Computed values

Compound & Space group & System & Method & Remark & Result \\
\hline
SiH2OC(CH3)(CHC(CH3)(O)) adsorbed on Ru(10-11) & - & - & rev-vdW-DF2 & some starts fell apart, so it may be short-lived & shortest C-Ru distance (adsorbate C, surface Ru) 2.16 Å; shortest O-Ru distance (adsorbate O, surface Ru) 2.13 Å; shortest Si-Ru distance (adsorbate Si, surface Ru) 2.39 Å; shortest H-Ru distance (adsorbate H, surface Ru) 1.76 Å; max. C-C bond length (adsorbate) 1.52 Å; maximum C-O bond length within the adsorbate 1.41 Å \\
a regular Si-O bond near the interface of HfO2/nitrided SiO2 on Si(001) & - & 1.4 Å into the amorphous SiO2 from interface 2, the first interface of SiO2 with HfO2, total charge 0, reaction: Si-O + H2O → Si-OH + H-O & RPBE & one path at one site in one model; the reactants have a lower arrangement; not checked against measurements & forward activation energy 1.08 eV; reaction energy, ΔE 0.62 eV \\
Si & Fd$\bar{3}$m, cubic & Al interstitial at the perfect screw (0°) dislocation, Burgers vector 1/2⟨110⟩, line along ⟨110⟩, core structure: glide set, reconstructed with a double period, one defect per 15.4 Å of line & HSE06 on r2SCAN geometries & the same calculation in r2SCAN missed its lab check & segregation energy from the bulk (charge state +1) to the dislocation core (charge state 0), Fermi level at mid-gap, sign chosen so that positive means attraction 1.37 eV; binding energy to the dislocation in charge state +1 (positive = attractive) 1.25 eV \\
alpha-Al2O3 & R-3c & interstitial Ni, charge +1, spin 1/2, about Ci symmetry, nucleus: O with 4 Al at 1.87 to 2.04 Å and 1 Ni at 2.13 Å, 2.13 Å from the atom with the most spin, mean of 2 alike & r2SCAN on HSE06 geometries & in a test radical the isotropic part was over 25% off the all-electron value & isotropic ¹⁷O hyperfine constant A$_{iso}$ 10.0 MHz; ¹⁷O dipolar hyperfine coupling T (A∥ = a$_{iso}$ + 2T) -0.60 MHz \\
interstitial Ge atom in Si-rich hydrogenated amorphous silicon nitride (a-SiN:H) containing 13 at.% H & - & charge +1, Fermi level at mid-gap, mean over cells' lowest sites & PBEsol on r2SCAN geometries & not checked against measurements; the glass is a bond-switching model; an electronic state is unsure & solution energy with bulk germanium as the reference state 2.04 eV; incorporation energy relative to an isolated Ge atom -2.11 eV \\
H$_2$PO$_4$⁻-induced splitting of the Si–N bond of the water-solvated silicon nitride cluster Si(NHSiH$_3$)$_2$(NH$_2$)-NHSiH$_3$ & - & 3 further explicit waters, etchant at 1 mol/L, associative path & r2SCAN-D4/SMD//B3LYP-D4 & this method missed its lab check & reactant-complex free energy at 25 °C, referenced to the free reactants 10.1 kJ mol⁻¹; ΔG‡(TS1) vs. separated reactants (Si–O formation, 25 °C) 32.2 kJ mol⁻¹; free energy of intermediate 1 (adduct) at 25 °C with respect to the separated reactants -6.2 kJ mol⁻¹; G(TS2) − G(separated reactants) for H transfer at 25 °C -2.4 kJ mol⁻¹; ΔG(IM2) relative to isolated reactants (adduct, T = 25 °C) 3.2 kJ mol⁻¹; free energy of the third transition state (Si-N bond breaking) with respect to the isolated reactants at 25 °C 11.7 kJ mol⁻¹ \\
GaP & - & P on the Ga site (PGa), charge 0, C3v symmetry, local vibrational mode: the highest of 3, 2-fold degenerate & HSE06 at r2SCAN's lattice & - & ω$_{harm}$ (64-site cell, 1 k-point) 473 cm-1 \\
interstitial H in amorphous In-Ga-O with an In/Ga atomic ratio of 1/5 & - & 180-atom sample no. 1 & r2SCAN + transition-state theory & a learned potential made the glass; the activation energy is too high, to judge by measurements & log D (base 10, D in cm²/s) for the +1 charge state at 100 °C -19.8; log D (base 10, D in cm²/s) for the +1 charge state at 200 °C -15.9 \\
AlN & F$\bar{4}$3m, cubic & in shear on (111) along [-1-12], other stresses relaxed & r2SCAN & past the first instability in r2SCAN & length of the most stretched Al–N bond at 21% shear strain 1.928 Å; length of the most stretched Al–N bond at 24.5% shear strain 1.944 Å; length of the most stretched Al–N bond at 28% shear strain 1.964 Å; length of the most stretched Al–N bond at 31.5% shear strain 1.985 Å; length of the most stretched Al–N bond at 35% shear strain 2.008 Å; length of the most stretched Al–N bond at 38.5% shear strain 2.032 Å \\
rutile TiO2 & P42/mnm & Mo on Ti's site, charge +1, spin 1/2, about Cs symmetry, nucleus: Mo with 6 O at 1.79 to 2.09 Å, part of the defect and with the most spin & DD-PBE0 on HSE06 geometries & not checked against measurements; its structure isn't quite that of the measured centre & molybdenum-95 NQCC -5.12 MHz \\
adsorbate-free β-Si$_3$N$_4$(0001) & - & Si atom (in C8H19N2Si; bonded to H and 2 N, and to N of the surface) of reacted SiH2(NHtBu)2 (split into C8H19N2Si (on N and Si), H (on Si) and 2 × H (on N)), coverage 0.67 per nm² & HSE06 ΔSCF on r2SCAN+rVV10 geometries & not checked against measurements; the surface is metastable, as it has a lower form; other products may be lower & core-level Si 2p3/2 binding-energy shift (relative to Si bonded to 2 H and 2 N in gaseous SiH2(NHtBu)2) 0.88 eV \\
C on Si's site near the interface of nitrided SiO2 on the polar faces of 4H-SiC & - & 1.1 Å into the 4H-SiC from interface 2, the C face, (000-1), of 4H-SiC against nitrided SiO2, at a site bonded to 2 C + 2 N & HSE06 & one site in one model; shallow levels aren't counted; includes a wider rearrangement of the stack; its rebonding leaves an atom further out short of a bond & stable charge state at the VBM of 4H-SiC 2 e; q at E$_F$ = E$_{CBM}$ (4H-SiC) -2 e \\
polar orthorhombic HfO$_2$ & Pca2$_1$, orthorhombic & substitutional Al impurity at the Hf site paired with a H interstitial defect ($\mathrm{Al_{Hf}}$–$\mathrm{H_{i}}$), charge -1, spin 1/2, about C1 symmetry, nucleus: Al with 6 O at 1.87 to 2.04 Å, part of the defect, 3.9 Å from the atom with the most spin & HSE06 & this charge is never the stable one; the electron may be partly the host's own & ²⁷Al C$_Q$ 3.01 MHz; EFG asymmetry parameter η 0.75; Voronoi atomic spin population ρ 0.000 electrons \\
gaseous GaCl2(hfac) & - & name: dichloro(hexafluoroacetylacetonato)gallium & binary-encounter-Bethe (BEB) theory on Hartree-Fock orbitals with an ωB97M-V threshold & not checked against measurements & electron collisional ionisation rate coefficient in a Maxwellian plasma with kT_e = 2 eV 1.7e-16 m³/s; electron collisional ionisation rate coefficient in a Maxwellian plasma with kT_e = 3 eV 1.9e-15 m³/s; electron collisional ionisation rate coefficient in a Maxwellian plasma with kT_e = 5 eV 1.6e-14 m³/s; electron collisional ionisation rate coefficient in a Maxwellian plasma with kT_e = 10 eV 1.1e-13 m³/s \\
crystalline Ti(C$_{12}$H$_{23}$P)$_2$Cl$_4$ (C$_{12}$H$_{23}$P SMILES: C$_1$CCC(PC$_2$CCCCC$_2$)CC$_1$) & - & molecular crystal, space group P21/c, 2 formula units per primitive cell & r2SCAN+rVV10//rev-vdW-DF2 & the same calculation in rev-vdW-DF2 missed its lab check on differences between like compounds; melting and decomposition are ignored & log10 vapour pressure (Pa) at 25 °C -15.8; log10 vapour pressure (Pa) at 275 °C 0.7; log10 vapour pressure (Pa) at 325 °C 2.3; log10 vapour pressure (Pa) at 375 °C 3.7; equilibrium sublimation temperature at p = 1 Torr 592 K \\
bare θ-TaN(0001), ending in Ta & - & surface Ta atom (bonded to 3 N, and to Cl and Hf of the adsorbate; 0.1 Å above the adsorbate-free surface's top heavy atom) beside reacted HfCl4 (split into Cl2Hf (on Ta) and 2 × Cl (on Ta)), coverage 1.12 per nm² & RPBE ΔSCF on r2SCAN+rVV10 geometries & its lab check passed, but had no case like this; the surface is metastable, as it has a lower form; other products may be lower & Ta 4f7/2 relative binding energy (substrate line set to zero) -0.52 eV \\
3C-SiC & F$\bar{4}$3m, cubic & substitutional O impurity at the C site paired with a vacancy on the Si sublattice (OC–VSi), in its lowest form at each charge & r2SCAN & the spin is unsure; not checked against measurements & defect relaxation volume for q = 0 -1.1 Å^3; slope of the defect formation energy versus biaxial strain in the (001) plane (tensile positive) for charge state 0 21 meV/%; dE_f/dε for uniaxial stress ∥ [110] (ε > 0 in tension, q = 0, min. over orientations) -20 meV/%; strain sensitivity of the defect formation energy under [110] uniaxial tensile stress, signed maximum over orientations (q = 0) 42 meV/% \\
migration of the N atom deeper into ScSi at its Sc-terminated (010) surface & - & axes c < a < b, the most weakly bound atom of an adsorbed layer of 5.2 N atoms/nm² (3 per cell), with the others left on the surface, from its most stable site up to 2.15 Å deep to that 2.15 to 4.3 Å deep & rev-vdW-DF2 & not checked against measurements; not the effective barrier, as the route passes a lower minimum that would trap the atom & energy of the saddle point relative to the starting site, without zero-point energy 0.60 eV \\
ZrO$_2$ with the monoclinic P21/c structure, Nd acceptors on 6.25% of the cation sublattice, O-site vacancies (1.56%) providing charge compensation & - & clamped to the polar phase's (111) plane at +2% biaxial strain, in its own lowest orientation, one quasi-random Zr30Nd2O63 cell & HSE06 on r2SCAN+rVV10 geometries & not checked against measurements & energy relative to the polar orthorhombic Pca2_1 film -4.3 meV per formula unit \\
WC & P-6m2 & cleavage on the (01-12) plane, WC-type structure, cut between atomic planes 0.41 Å apart, with C outermost on one side and W on the other & RPBE on rescaled r2SCAN geometries & not checked against measurements; may be of another magnetic state & work of cleavage into two relaxed (1×1) surfaces 7.47 J m-2; unrelaxed work of separation (both surfaces combined) 9.47 J m-2; ideal cleavage strength (rigid separation, estimated at the opening where the r2SCAN stress peaks) 75.8 GPa \\
wurtzite GaN & P63mc & As on N's site next to Mn on Ga's site, charge +2, spin 1, about C3v symmetry, nucleus: Ga with 4 N at 1.94 to 1.98 Å, 4.75 Å from the atom with the most spin & HSE06 & the isotropic part lacks core polarization & smallest-magnitude principal value of the ⁶⁹Ga hyperfine tensor 2.09 MHz; intermediate-magnitude principal value of the ⁶⁹Ga hyperfine tensor 2.09 MHz; largest-magnitude principal value of the ⁶⁹Ga hyperfine tensor 3.68 MHz \\
amorphous In-Ga oxide (In:Ga = 1:2) & - & O atom (bonded to 2 In and 2 Ga; 2.58 Å from the defect) at an O vacancy (charge +2; the missing O was bonded to 1 In and 2 Ga; nearest metals Ga at 2.1 Å, Ga at 2.2 Å, In at 2.9 Å, In at 3.3 Å and Ga at 3.4 Å) & LAK on r2SCAN geometries & such values missed their lab check; a learned potential made the glass & ¹⁷O quadrupolar coupling constant C_Q 3.78 MHz \\
Ge–O bond scission in Ge(OH)$_3$-OGe(OH)$_3$, a molecular model of GeO$_2$, via acidic hydrolysis with H$_3$O⁺ in water & - & 2 further explicit waters, etchant at 1 mol/L, associative path & LC-ωPBE-D3(BJ)/SMD//B3LYP-D4 & this method missed its lab check; the change with temperature is unreliable; probably too high, as the hydronium must stay beside the bond & log10 of the Eyring rate constant per bond (s⁻¹) at 80 °C and 1 M etchant 4.2; log10 of the Eyring rate constant per bond (s⁻¹) at 160 °C and 1 M etchant 4.1 \\
a Si dangling bond (backed by three Si) near the interface of Al2O3 on Si(001) & - & 0.5 Å into the Si from interface 2, the lower (001) face of Si against Al2O3, total charge 0, reaction: Si-F + H2O → Si-OH + HF & r2SCAN+rVV10 + transition-state theory with a kT/h prefactor & one path at one site in one model; not checked against measurements & log10(k$_f$/s⁻¹) with zero-point energy correction at 125 °C -3.2; log10(k$_f$/s⁻¹) with zero-point energy correction at 400 °C 3.6; common logarithm of the zero-point-corrected back-reaction rate in s⁻¹ at 125 °C 0.4; common logarithm of the zero-point-corrected back-reaction rate in s⁻¹ at 400 °C 5.7 \\
uncovered (0001) face of titanium & - & C atom (in C3H7Si; bonded to 3 H and Si) of reacted SiMe3Cl (split into C3H7Si (on Ti), 2 × H (on Ti) and Cl (on Ti)), coverage 0.84 per nm² & RPBE ΔSCF on r2SCAN+rVV10 geometries & its lab check passed, but had no case like this; other products may be lower & C 1s BE (vs. E$_F$, one-point calibration to experiment) 284.46 eV \\
interstitial B at the coincidence interface of tetragonal MoSi2(110) with N-terminated wurtzite AlN(000-1) & - & one solute atom per 0.71 nm², matched at 4:9 surface cells, rotated by 0.1°, AlN strained by -2.8% and -3.1% & RPBE & not checked against measurements; an idealized interface, with no sites tried inside the AlN & segregation energy for the energetically preferred site, interstitial solute in bulk MoSi$_2$ as reference (negative = stable segregation) -2.20 eV \\
gas-phase ion-pair formation e⁻ + CrO2(NEtMe)2 → CrO2(NEtMe)⁻ + NEtMe⁺ (rearranged) + e⁻ & - & - & PBE0-D3(BJ)//ωB97X-D3(BJ) & not checked against measurements; the double hybrid and the other functionals disagree & minimum energy thermochemically required for the reaction at 0 K 5.45 eV \\
reaction Cu(CH3C(O)CHC(CH2)O)(P(CH3)3)* → Cu(P(CH3)3)* + CH3C(O)CHC(CH2)O* on Al/Cu-terminated η2-CuAl(001) (axes b < c < a) & - & - & optB88-vdW//rev-vdW-DF2 & the same calculation in rev-vdW-DF2 missed its lab check; a bond is so stretched that an adsorbate may be little more than its pieces & E$_{TS}$ − E$_{IS}$, with the adsorbed reactant as initial state 0.12 eV \\
aqueous conversion of [Co(C4H5NO4)(H2O)3] (octahedral, quartet, ligand bound by 1 amine N and 2 carboxyl O) to [Co(C4H5NO4)(H2O)2] (square pyramidal, quartet, ligand bound by 1 amine N and 2 carboxyl O) & - & balanced by liquid water; ligand, in any protonation state: L-aspartate & LC-ωPBE-D3(BJ)/SMD//B3LYP-D4 with no outer waters & not checked against measurements & standard free energy change ΔG° at 25 °C 13.3 kJ mol⁻¹ \\
a-In-Zn-O (cation ratio In:Zn = 2:1) & - & In atom (with a share of the trapped electrons; neighbours O at 2.11, 2.12, 2.18 and 2.28 Å; nearest metal Zn at 3.07 Å; 2.79 Å from the defect) at interstitial H (charge -1; as a hydroxyl; nearest metals Zn at 2.4 Å, Zn at 2.7 Å, Zn at 2.7 Å, In at 2.8 Å and In at 2.9 Å) & r2SCAN & such values missed their lab check, which had only other elements; a learned potential made the glass; it may ionize in a larger cell; metals trap two of the electrons, and in HSE06 such forms are almost never as stable as charge +1; includes a lasting rearrangement of the glass & ¹¹⁵In quadrupole coupling C_Q (eQV_zz/h) 179 MHz; EFG asymmetry parameter η 0.56 \\
monolayer NbOFCl in the NbOI$_2$ structure, F on the upper side and Cl on the lower side & - & in a form with the cell's two metals shifted opposite ways, on its own relaxed lattice & PBEsol & not checked against measurements & ΔE relative to the polar phase -4.12 meV per 8-atom cell \\
fluorinated bixbyite In2O3(111), with 3.4 bridging F per nm² & - & recoil ejection of O from the surface, kick along the outward normal to the O atom, which has 4 O-In bonds to the surface and lies 1.83 Å below the highest atom, 1.78 nm² cell at 0 K, one trajectory after a recoil of 8.18 eV & r2SCAN molecular dynamics & - & O rise (t = 5.48 fs) 0.54 Å; O rise (t = 11.25 fs) 1.07 Å; O rise (t = 16.58 fs) 1.52 Å; O rise (t = 24.33 fs) 2.04 Å; O rise (t = 34.35 fs) 2.54 Å; O rise (t = 46.35 fs) 3.03 Å \\